{"formula": "Re2HfS3Se2Te", "sg": "Cm", "case": "-2.4% biaxial strain in the (001) plane", "xc": "r²SCAN+rVV10", "hole mass (harmonic mean over directions) [m_e]": 1.529, "energy relative to the unstrained cell [meV/atom]": 15.90, "mean in-plane stress, positive in tension [GPa]": -5.221}
{"formula": "PdCo4", "sg": "I4/mmm", "xc": "PET-OMat-S (machine-learned potential)", "elastic constant C44 [GPa]": 124.7, "Poisson's ratio (Hill average)": 0.268, "longitudinal speed of sound in a polycrystal [km/s]": 5.384, "transverse speed of sound in a polycrystal [km/s]": 3.030, "elastic Debye temperature [K]": 440.4}
{"formula": "PtNbHfS6", "sg": "P3m1", "case": "+2% uniaxial strain along [11-20]", "xc": "HSE06+D3(BJ)", "density of states within about 0.2 eV of the Fermi level [states/eV per atom]": 0.183}
{"formula": "AlCu5NiRu", "sg": "Pmm2", "case": "at 4 GPa", "xc": "r²SCAN", "lattice constant a [Å]": 4.137, "lattice constant b [Å]": 5.123, "lattice constant c [Å]": 4.415, "density [g/cm³]": 8.954, "mean distance to the nearest neighbour [Å]": 2.488, "shortest distance from Al to its first shell of neighbours [Å]": 2.524}
{"formula": "MoZr2Ge2", "sg": "P4/mbm", "xc": "GGA-PBEsol", "volume [Å³ per atom]": 17.4}
{"formula": "In2Ga3P4Sb", "sg": "R3m", "case": "-3% uniaxial strain along [11-20]", "xc": "r²SCAN", "energy relative to the unstrained cell [meV/atom]": 7.341, "uniaxial stress, positive in tension [GPa]": -3.253}
{"formula": "In2Ge5", "sg": "R-3m", "xc": "r²SCAN", "density [g/cm³]": 6.456, "mean distance to the nearest neighbour [Å]": 2.881, "lattice constant a [Å]": 4.714, "lattice constant c [Å]": 23.77, "mean distance from the Ge site to its 14 nearest neighbours [Å]": 3.215}
{"formula": "MgZrCoIn", "sg": "F-43m", "case": "on the lattice of MgZrIrIn", "xc": "optB86b-vdW", "remark": "doubtful", "net moment [μB per atom]": 0.00}
{"formula": "ScZrC4", "sg": "P6/mmm", "xc": "PET-OMAD-S (machine-learned potential)", "remark": "doubtful: it relaxed to a cell whose proportions differ from the given one's by over 8%", "elastic constant C11 [GPa]": -518.3, "elastic constant C12 [GPa]": 1233, "elastic constant C13 [GPa]": 130.8, "elastic constant C33 [GPa]": 494.9, "elastic constant C44 [GPa]": 155.9}
{"formula": "SnGe11", "sg": "C222", "case": "-0.5% biaxial strain in the (010) plane", "xc": "GFN1-xTB (tight binding)", "volume [Å³ per atom]": 24.8}
{"formula": "MoZr2SiC4", "sg": "P3m1", "xc": "vdW-DF3-opt2", "energy of formation [eV per atom]": 0.06}
{"formula": "NiPt6FeMn", "sg": "Fmm2", "xc": "PET-OMat-S (machine-learned potential)", "energy of formation [eV per atom]": -0.24}
{"formula": "TaP", "sg": "I41md", "case": "+1.5% biaxial strain in the (100) plane", "xc": "SCAN", "reflectance at 589 nm [%]": 47.20, "refractive index at 589 nm": 4.140, "extinction coefficient at 589 nm": 2.223, "refractive index at 193 nm": 2.544, "extinction coefficient at 193 nm": 2.658}
{"formula": "Al2NbTa2W3", "sg": "Pm", "xc": "GGA-PBEsol", "volume [Å³ per atom]": 16.0}
{"formula": "Mn3Ta5", "sg": "P4/mmm", "case": "+1.5% uniaxial strain along [001]", "xc": "MACE-MPA-0 (machine-learned potential)", "volume [Å³ per atom]": 15.4}
{"formula": "half-Heusler PtErSb", "xc": "r²SCAN", "volume [Å³ per atom]": 23.4}